Simulation summary

| Compound | Space group | System | Method | Result |
|---|---|---|---|---|
| Ti3MoCu3 | No. 160 | at a pressure of 3 GPa | EAM (force field) | volume 15.1 Å³ per atom |
| PbHgSe2 | No. 122 | - | DFT-HSE06 | electron effective mass 0.50 electron masses |